Vanadium (V, which isn't a vacancy) on Sn's site in rutile SnO2 [P42/mnm] was studied in DD-RSH-CAM, where its nearest-neighbor V-O distance (charge state +1) equals 1.86 Å, its V dopant offset from the lattice site at q = +1 equals 0.01 Å, its nearest-neighbor V-O distance (charge state 0) equals 1.95 Å, its V dopant offset from the lattice site at q = 0 equals 0.00 Å, its nearest-neighbor V-O distance (charge state -1) equals 2.04 Å and its V dopant offset from the lattice site at q = -1 equals 0.00 Å.